Computed values

At the rev-vdW-DF2 level, TiF2* dissociation to TiF* and F* on C54-phase TiSi2(131) with mixed Si/Ti termination (indexed with a < b < c) (remark: the saddle has no imaginary mode on a rigid slab; the surface itself rearranges) shows a Ti-F bond length in the transition state (breaking bond) of 3.19 Å, a total net Bader charge of the adsorbed species in the TS geometry of -0.15 e and a ZPE correction to the forward barrier of -0.01 eV.

According to rev-vdW-DF2, Al(N(CH3)2)2* + TiF4* → Al(N(CH3)2)2F* + TiF3* on the Al-terminated Al3Ti(110) surface has a Ti-F bond length in the transition state (breaking bond) of 2.60 Å, a length of the forming Al-F bond in the transition state of 2.20 Å, a magnitude of the imaginary vibrational wavenumber at the saddle point, slab kept rigid of 173 cm-1, a total net Bader charge of the adsorbed species in the TS geometry of -2.76 e and a ZPE correction to the forward barrier of -0.01 eV.

At the rev-vdW-DF2 level, Ti(NH)F* + H* -> Ti(NH)* + HF* on N/Ti-terminated TiN (100) (remark: freeing the products takes more than this barrier; a reactant or product has no intact minimum) shows a Ti-F bond length in the transition state (breaking bond) of 3.70 Å, a length of the forming F-H bond in the transition state of 1.00 Å, a magnitude of the imaginary vibrational wavenumber at the saddle point, slab kept rigid of 69 cm-1, a total net Bader charge of the adsorbed species in the TS geometry of -0.03 e and a ZPE correction to the forward barrier of 0.05 eV.